## pristine Co(0001), surface Co atom (bonded to 9 Co, and to Si of the adsorbate; level with the adsorbate-free surface's top heavy atom; one of 3 alike) beside the adsorbed product of the step SiHMe3 → SiMe3* + H*, areal coverage of 1.19 per square nanometer
r²SCAN+rVV10 results
remark: the product may have lower forms
min. Co-Co bond distance: 2.42 Å
maximum Co–Co bond length: 2.48 Å
d(Co–Si_ads): 2.56 Å